Simulation summary

diffusion of the Al self-interstitial along the Σ7 (321)[-111] symmetric tilt grain boundary in CsCl-type NiAl / DFT (PBEsol) (remark: not checked against measurements; the defect's lowest form includes an antisite, and might come apart) / segregation energy from the same defect in bulk NiAl (negative if bound): -3.92 eV